Computed values

[r2SCAN with HSE06 band edges] half-Heusler PtTbSb, Sn(Sb) defect, in the growth that favours it most: formation energy in the 0 charge state with the Fermi level at the valence band maximum = -0.03 eV, formation energy in the -1 charge state with the Fermi level at the valence band maximum = -0.01 eV